Simulation summary

At the rev-vdW-DF2//r2SCAN+rVV10 level, the reaction HF(g) → F(surface) + 1/2 H2(g) on F-adsorbed Cu(111) (θ = 1.5 F/nm², initially adsorbate-free surface) (simulation cell with a 0.66 nm² cross-section parallel to the surface) (remark: r2SCAN+rVV10 missed its lab check) shows an average reaction energy from zero to this coverage of -0.10 eV.
At the r2SCAN on r2SCAN+rVV10 geometries level, an O atom (bonded to H and C) of intact adsorbed HCOOH on bare Ir(111) (coverage 0.98 per nm²) shows a ground-state QTAIM charge of O of -1.22 e, a Bader charge on core-ionised O, counting the hole's positive charge of -0.79 e and an increase in the adsorbate's Bader electron population with the core hole (an overestimate of the charge transfer) of 0.60.
At the r2SCAN on r2SCAN+rVV10 geometries level, reacted acetone (turned into C3H7O (with H from the slab, on Si)) on Si(100)-(2×1) with every dimer capped by one OH and one H, the OH groups aligned on one side of the row (surface coverage 0.85 nm⁻²) (remark: other products may be lower) shows a change in vacuum level on adsorption (after minus before) of -0.09 eV.
At the r2SCAN + transition-state theory with a kT/h prefactor level, an O vacancy near the interface of SiO2 on the polar faces of GaN (3.0 Å into the amorphous SiO2 from interface 1, the Ga face, (0001), of GaN against SiO2, total charge 0, reaction: Si-Si + H2 → Si-H + H-Si) (remark: one path at one site in one model; may include a change elsewhere in the stack; not checked against measurements) shows an order of magnitude, log10(k/s⁻¹), of the forward rate with zero-point vibrational energy correction at 125 °C of -19.8, an order of magnitude, log10(k/s⁻¹), of the forward rate with zero-point vibrational energy correction at 400 °C of -6.2, a log10 of the ZPE-corrected reverse rate constant in s⁻¹ at 125 °C of -19.0 and a log10 of the ZPE-corrected reverse rate constant in s⁻¹ at 400 °C of -5.7.
At the r2SCAN level, an O atom (bonded to 2 In, 1 Ga and 1 Zn; 3.00 Å from the defect) at an O vacancy holding two H (charge +2; as one H on metal and a hydroxyl; the missing O was bonded to 3 In and 1 Ga; nearest metals Ga at 1.7 Å, In at 2.3 Å, In at 2.6 Å, In at 2.9 Å and In at 3.3 Å) in amorphous phase of In-Ga-Zn-O with 3:1:1 cation stoichiometry (remark: such values missed their lab check; a learned potential made the glass) shows an electric quadrupole coupling constant C_Q of the O-17 nucleus of -1.49 MHz and an electric-field-gradient (EFG) asymmetry η of 0.69.
According to HSE06, OH occupying one S site in an unsupported 1T-phase PtS2 monolayer (remark: such values missed their lab check) has a transition level ε(0/1+) measured from the VBM of 1.39 eV, a transition level ε(0/1+) measured down from the CBM of 1.30 eV, a (+1/0) charge transition level relative to the vacuum level of -5.62 eV, a transition level ε(1-/0) measured from the VBM of 2.22 eV, a transition level ε(1-/0) measured down from the CBM of 0.46 eV and a (0/-1) charge transition level relative to the vacuum level of -4.79 eV.
At the HSE06-D3//r2SCAN+rVV10 level, Hf(MeCp)2Me(OMe) adsorbed on amorphous SiO2 with 4.1 Si-CH3 per nm² (coverage 0.69 per nm², intact) (remark: not checked against measurements; one small patch, and a learned potential made the glass) shows an energy of adsorption, negative when adsorption is favorable of -0.87 eV.
At the r2SCAN level, a defect pair of a gallium substitutional on aluminum and interstitial hydrogen (Ga_Al–H_i) in alpha-aluminium oxide (charge +1, C1 symmetry, local vibrational mode: the 2nd highest of 3, a bend or wag of H across its bond to O) shows a Δω_harm (H→D at the defect) of -336.3 cm⁻¹ and a ν(H)/ν(D) (harmonic, H → D at the defect) of 1.360.
At the ωB97M-V/C-PCM//B3LYP-D4 with no outer waters level, the aqueous equilibrium [Fe(H2O)6]²⁺ + C2H7NO ⇌ [Fe(C2H7NO)(H2O)4]²⁺ + 2 H2O (ligand, in any protonation state: ethanolamine) (remark: the same calculation in ωB97M-V/SMD missed its lab check) shows a decadic logarithm of the complexation constant at 25 °C of 6.9.
According to r2SCAN, a nickel substitutional on zirconium (Ni_Zr) in zirconium boride [P6/mmm] (remark: not checked against measurements; may not be converged with the cell's size) has a solution energy of Ni relative to bulk Ni and bulk Zr of 4.60 eV.
At the HISS level, an O vacancy near the interface of amorphous SiO2 on amorphous InGaZnO4 (6.4 Å into the amorphous InGaZnO4 from interface 1, total charge +2, reaction: H in the O vacancy + H on a nearby anion → the vacancy + H2) (remark: one path at one site in one model; the reactants have a lower arrangement; not checked against measurements) shows a barrier for the forward reaction of 1.09 eV and a total-energy change from initial to final state of 0.64 eV.
According to scalar-relativistic r2SCAN, a neutral Mg atom interacting with a neutral Rh atom in vacuum (for the lowest-energy unrestricted determinant found) has a net number of unpaired electrons at 2 Å of 1.
According to HSE06, interstitial oxygen (O_i) in c-indium sesquioxide (charge -1, spin 1/2, about C1 symmetry, nucleus: In with 7 O at 2.15 to 2.42 Å, 2.15 Å from the atom with the most spin) (remark: this charge is never the stable one; the isotropic part lacks core polarization) has a ¹¹⁵In isotropic hyperfine constant of -138 MHz and an axial component of the ¹¹⁵In hyperfine tensor, (A∥ − a_iso)/2 of -4.46 MHz.
According to r2SCAN+rVV10//rev-vdW-DF2, the sublimation 1/2 Ga2(C7H10F6NO2)2(Me)4(s) → GaC9F6H16NO2(g) (C7H10F6NO2 has SMILES COCCNCC([O-])(C(F)(F)F)C(F)(F)F) (molecular crystal, space group P21/c, Z = 2 in the primitive cell, hypothetical structure based on the In analogue) (remark: the same calculation in rev-vdW-DF2 missed its lab check on differences between like compounds; the molecule's bonds changed as the crystal relaxed, so its structure may be wrong; the molecule's bonding changes as it leaves the crystal) has an electronic sublimation energy (no vibrational corrections) of 124.4 kJ/mol and a ΔH_sub(298 K) estimated as ΔE_static − 2RT of 119.5 kJ/mol.
According to B2GP-PLYP-D3(BJ)//ωB97X-D3(BJ), gaseous ZrCl3I (name: trichloroiodozirconium) (remark: not checked against measurements; probably a little low, as the bonds to iodine come out too short) has a vertical first electron affinity of 1.14 eV and an anion vertical detachment energy of 2.07 eV.
At the r2SCAN level, a Zn atom (bonded to 4 O; 3.64 Å from the defect) at an O vacancy (charge 0; the missing O was bonded to 1 In, 1 Ga and 1 Zn; nearest metals In at 1.7 Å, Zn at 2.0 Å, Ga at 2.1 Å, Zn at 2.8 Å and Ga at 3.1 Å) in amorphous phase of InGaZnO4 (3 K/ps quench) (remark: not checked against measurements; a learned potential made the glass; it may ionize in a larger cell; with the core hole its sign may differ) shows an initial-state chemical shift of the Zn 1s binding energy from its mean in the defect-free film of 0.25 eV and an initial-state Zn 1s core-level binding energy shift relative to the same atom in the defect-free structure of 0.09 eV.
According to CCSD(T)//ωB97X-D3(BJ), dissociative electron capture by GaCl(NH2)2 in the gas phase giving GaCl(NH2) + NH2⁻ (remark: not checked against measurements) has a 0 K thermochemical threshold energy of 3.12 eV.
At the HSE06 level, a Si dangling bond (backed by three Si) near the interface of SiO2 on Si(001) under 1.5% biaxial compression (0.9 Å into the Si from interface 2) (remark: one site in one model; this method failed its lab check) shows a (0/-1) charge transition level above the Si VBM of 0.80 eV, a depth of the (0/-1) transition level below the Si conduction band edge of 0.15 eV, a 0/-1 trap level above the valence band edge of amorphous SiO2 of 4.98 eV and a CTL (0/-1) depth below the a-SiO2 CBM of 2.50 eV.
According to ωB97M-V//ωB97X-D3(BJ), the gas-phase dissociation ZnEt2(thf)⁺ → ZnEt(thf) + C2H5⁺ (thf: tetrahydrofuran) (remark: not checked against measurements) has an energy of dissociation at 0 K of 3.76 eV.
According to PBEsol on HSE06 geometries, interstitial Au in β-Si3N4 [P63/m] (charge -2, spin 1/2, about Cs symmetry, nucleus: Si with 5 N at 1.73 to 2.05 Å, 3.58 Å from the atom with the most spin) (remark: this charge is never the stable one; the isotropic part lacks core polarization) has an isotropic HFCC of ²⁹Si of -19.5 MHz and a ²⁹Si anisotropic hyperfine parameter b (with A∥ = a + 2b) of -2.64 MHz.
According to LAK on r2SCAN geometries, an In atom (neighbours O at 2.06, 2.08, 2.14, 2.19 and 2.20 Å; nearest metal In at 3.19 Å; 2.48 Å from the defect) at interstitial H (charge 0; as H on metal; nearest metals Zn at 1.7 Å, In at 2.1 Å, In at 2.5 Å, Zn at 2.9 Å and Zn at 3.0 Å) in amorphous InZnO_x (In/Zn = 1/2) (remark: a learned potential made the glass; the structure isn't a minimum in HSE06; the isotropic part lacks core polarization; this form is never the stable one in HSE06) has an isotropic part of the ¹¹⁵In hyperfine tensor of -62.0 MHz, a ¹¹⁵In A-tensor principal value (smallest by absolute value) of -59.6 MHz, an A_mid(¹¹⁵In) (hyperfine principal value of intermediate magnitude) of -62.2 MHz and a principal value of A(¹¹⁵In) with the largest magnitude of -64.2 MHz.
At the ωB97M-V//ωB97X-D3(BJ) level, gaseous LaCl2(NCO) (name: dichloro(isocyanato)lanthanum) shows a contribution of lanthanum 5d atomic orbitals to the molecular orbital holding the excess electron in the relaxed anion of 46 %, a contribution of lanthanum 6s atomic orbitals to the molecular orbital holding the excess electron in the relaxed anion of 43 %, an excess-electron MO fraction outside the free atoms' occupied AO shells (optimized anion) of 11 % and a r_rms of the extra electron's orbital in the relaxed anion of 2.3 Å.
At the ωB97M-V//PBE0-D3(BJ) level, the gas-phase reaction Hf(NCO)(NMe2)3 → Hf(NMe2)3 + NCO (remark: not checked against measurements) shows a ΔH_diss(298 K) of the bond of 552.0 kJ/mol, a Gibbs free energy of reaction at 298 K and 1 bar of 502 kJ/mol, a Gibbs free energy of reaction at 500 K and 1 bar of 466 kJ/mol and a Gibbs free energy of reaction at 700 K and 1 bar of 430 kJ/mol.
According to HSE06 on r2SCAN geometries, an O atom (neighbours Zn at 1.91 Å (which has 4 O), In at 2.10 Å (6 O), In at 2.24 Å (5 O), In at 2.36 Å (6 O); 3.84 Å from the defect) at an O vacancy holding one H (charge -1; as H on metal; the missing O was bonded to 2 In and 2 Ga; nearest metals Ga at 1.8 Å, Ga at 2.2 Å, In at 2.3 Å, In at 2.3 Å and Ga at 3.4 Å) in amorphous phase of In-Ga-Zn-O with 4:1:1 cation stoichiometry (remark: such values missed their lab check; a learned potential made the glass; the structure isn't a minimum in HSE06; it may ionize in a larger cell; metals trap two of the electrons, and in HSE06 such forms are almost never as stable as charge +1) has an electric quadrupole coupling constant C_Q of the O-17 nucleus of -4.67 MHz and an electric-field-gradient (EFG) asymmetry η of 0.57.
According to r2SCAN with HSE06 band edges, interstitial cobalt (Co_i) in ordered In0.125Al0.875N [Cm] (ordered phase of the alloy) (remark: a lower state may be missing; such peaks were too low in GaN) has a vertical emission energy for radiative electron capture by the +2 state of 2.10 eV.
According to r2SCAN, interstitial hydrogen (H_i) in cubic boron nitride (charge +1, Cs symmetry, atom: the defect's H, with 1 N and 1 B as neighbours) has a N–H–B bond angle of 131 °, a H···N distance to the nearest acceptor that the N–H bond points toward of 1.73 Å, a N···N separation in the N–H···N contact with the nearest acceptor that the bond faces of 2.73 Å and a donor–hydrogen–acceptor angle for N–H and the nearest acceptor it faces (N) of 173 °.
At the r2SCAN level, Cu on Al's site in zinc-blende AlP [F-43m] (charge -2) shows a Cu off-centering distance d_off of 0.00 Å.
At the PBE0-D3(BJ) level, gaseous [WMe5]2 shows a minimum W-C distance from the central atom to a ligand of 2.120 Å, a longest W-C bond length, centre to ligand of 2.575 Å, a q(W) of the central atom, IAO of 1.32 e, a Bader charge of the central W atom of 1.91 e and an internuclear distance between the central atoms of 2.694 Å.
At the transition-state theory on r2SCAN+rVV10 level, the reaction MoO2Cl2 → MoO2Cl* + Cl* at a full inhibitor layer of benzenethiol (bound by PhSH → C6H5S* + ½ H2; 2.8 per nm²) on clean TiN(100) (A = 1.78 nm², P = 10 Pa) (remark: not checked against measurements; from a constrained structure, not a true saddle; the inhibitors move aside, over an unknown barrier; with estimated vibrations) shows a common logarithm of the rate coefficient for the reverse process (per second) at 400 °C of 11.1 and a log10 of the forward rate per site in s⁻¹ at 400 °C, ignoring the reverse reaction of 4.2.
At the B2GP-PLYP-D3(BJ)//ωB97X-D3(BJ) level, gaseous Sn(NH2)2 (name: diamidotin) (remark: not checked against measurements; spin-contaminated) shows a vertical ionisation energy (VIE) of 8.86 eV.
According to RPBE, the jump of one matrix scandium atom into an adjacent vacant scandium site in Al2Sc [Fd-3m] (jump vector (0.25, 0.25, 0.25) in fractional coordinates, jump length 3.27 Å) (remark: not checked against measurements) has a migration barrier of 0.83 eV.
According to r2SCAN, polar orthorhombic (Pca21) ZrO2 (polar-phase (111) in-plane lattice, ε∥ = +2%, this phase in its lowest-energy epitaxial orientation) (remark: not checked against measurements) has a film energy relative to the polar orthorhombic phase (Pca2_1) film of 0.0 meV per formula unit.